RPBE//rev-vdW-DF2 run on elementary step *Al(CH3CH(CH2)CH3)Cl → *Al(CH3CH(CH2)CH3) + *Cl on the Al termination of Al3Ti(110) (remark: this method puts whole depositions too far uphill) finished: reaction energy for separately adsorbed reactants and products = 0.19 eV
PBEsol run on amorphous Si2N2O slab bearing 1.7 NH2, 3.4 OH and 3.4 NH per square nanometer of surface, band of the symmetric Si-N stretch of NH bonded to two Si (one mode per cell), cell covering 1.2 square nanometres (remark: not checked against measurements; one small patch, and a learned potential made the glass; less sure, as it couples to atoms that were held; rough, from few k-points) finished: sum of the two in-plane components of the infrared intensity per cell = 4.6 km/mol
transition-state theory on rev-vdW-DF2//r²SCAN+rVV10 run on methylated a-SiO2 (SiOCH model) with 2.8 Si-CH3 and 1.4 OH per nm², reaction O-H* + TiCl4 → O-TiCl3* + HCl, 1.45 nm² slab cell, gas phase at 10 Pa (remark: not checked against measurements; one patch of a glass that a learned potential made; the slab may have a lower form) finished: EA (Arrhenius) for volatile product desorption at 250 °C = 0.22 eV, log10(k_des/s⁻¹) of the gaseous product at 250 °C = 12.2
HSE06 run on HfO2 in Pca2_1, no. 29, substitutional C impurity at the O site, charge +3, spin 1/2, on the O site with 4 Hf at a mean 2.18 Å, about C1 symmetry, nucleus: O with 1 C at 1.39 Å and 3 Hf at 2.15 to 2.44 Å, 1.39 Å from the atom with the most spin (remark: the electron may be partly the host's own) finished: isotropic ¹⁷O hyperfine constant A_iso = -10.6 MHz, anisotropic ¹⁷O hyperfine coupling constant b (A∥ = a + 2b) = -16.0 MHz, electric quadrupole interaction constant eQV_zz/h of O-17 = -6.75 MHz, asymmetry parameter η = 0.43, Voronoi spin population of the atom = 0.093 electrons, s-orbital spin population in the atom's PAW sphere = 0.002 electrons
DD-r²SCAN run on rock salt MgO, substitutional N impurity at the O site neighboring a vacant O site, lowest-energy configuration for each charge state (remark: not checked against measurements) finished: lowest eigenvalue of the elastic dipole tensor in charge state +1, with the Fermi level at the VBM (positive for lattice expansion) = 5.7 eV, intermediate principal value of the elastic dipole tensor (positive = expansive) for charge state +1, Fermi level at the VBM = 9.1 eV, largest principal value of the elastic dipole tensor in charge state +1 with the Fermi level at the VBM (positive for lattice expansion) = 9.7 eV
ωB97M-V//ωB97X-D3(BJ) run on gas-phase dissociation AlHEt2⁻ → AlHEt⁻ + C2H5 (remark: not checked against measurements; the ion is at best metastable) finished: reaction energy for dissociation at 0 K = 2.28 eV
r2SCAN run on amorphous InGaZnO4 cooled from the melt at 270 K/ps, O atom (bonded to 3 In and 1 Zn; to 2 In and 2 Zn without the defect; 2.83 Å from the defect) at an O vacancy holding one H (charge -1; as H on metal; the missing O was bonded to 2 In and 1 Zn; nearest metals In at 1.9 Å, In at 2.0 Å, In at 2.6 Å, Ga at 3.2 Å and Ga at 3.3 Å) (remark: such values missed their lab check; a learned potential made the glass; metals trap two of the electrons, and in HSE06 such forms are almost never as stable as charge +1; includes a lasting rearrangement of the glass) finished: C_Q(¹⁷O) = 3.84 MHz, electric field gradient asymmetry parameter = 0.44
r²SCAN molecular dynamics run on initially bare Cu(111), after adding 9.1 Cl per nm², one impact of a neutral 50 eV Ar atom, incident along the normal, aimed at a point 0.1 Å from the middle of the widest gap between the top atoms, on a line that passes 0.09 Å from Cu 0.5 Å below the top and 1.39 Å from Cu 2.5 Å below the top, slab at 0 K, depths below the host's highest atom, negative above it (remark: the pseudopotentials make the closest collision's repulsion too high; one trajectory, not a mean) finished: distance between the projectile and the closest atom at time 0.8 fs = 3.73 angstrom, distance between the projectile and the closest atom at time 5 fs = 3.34 angstrom, distance between the projectile and the closest atom at time 9.2 fs = 2.69 angstrom, distance between the projectile and the closest atom at time 13.4 fs = 2.04 angstrom, distance between the projectile and the closest atom at time 17.8 fs = 1.42 angstrom, distance between the projectile and the closest atom at time 20.9 fs = 1.22 angstrom
rev-vdW-DF2//r²SCAN+rVV10 run on MoCl5 adsorbed on hydroxylated α-Al2O3(0001), with 15.3 bridging OH per nm², coverage 0.73 per nm², intact (remark: not checked against measurements; at best metastable, as a reacted form is lower in r2SCAN+rVV10; a bond of the surface opens) finished: E_ads (negative for stable adsorption) = -0.97 eV
PBEsol run on wurtzite AlN containing 4.17 at.% dysprosium relative to total cations, fully relaxed, single Al46Dy2N48 SQS (remark: the same calculation in HSE06 missed its lab check; 4f levels left out) finished: calculated VBM–CBM gap (counting any defect levels) = 3.87 eV
HSE06 on r²SCAN geometries run on amorphous In-Ga mixed oxide with a molar In-to-Ga ratio of 3:1, O atom (bonded to 2 In and 1 Ga; to 3 In and 1 Ga without the defect; 3.07 Å from the defect) at an O vacancy holding one H (charge -1; as H on metal; the missing O was bonded to 2 In and 1 Ga; nearest metals In at 2.0 Å, In at 2.0 Å, In at 3.4 Å, In at 3.4 Å and In at 3.5 Å) (remark: such values missed their lab check; a learned potential made the glass; metals trap two of the electrons, and in HSE06 such forms are almost never as stable as charge +1) finished: C_Q(¹⁷O) = 4.43 MHz
r2SCAN run on (Be, Zr)-codoped w-AlN with Be on 4.17% and Zr on 4.17% of cation sites, fully relaxed, single Al44Be2Zr2N48 SQS (remark: the same calculation in r2SCAN+rVV10 missed its lab check) finished: basal-plane high-frequency permittivity ε∞,11, 3 ∥ c = 4.37, ε∞ (E ∥ c) = 4.58